| Compound | Symmetry | Theory | Largest longitudinal e [C/m²] | Largest longitudinal d [pC/N] | Largest shear d [pC/N] | Size of hydrostatic d [pC/N] | Largest longitudinal g [mV m/N] | Largest thickness coupling k2 [%] |
|---|---|---|---|---|---|---|---|---|
| AlF6LiMg | P321 | r2SCAN | 0.02 | 0.4 | 2.3 | 0.0 | 8.0 | 0.0 |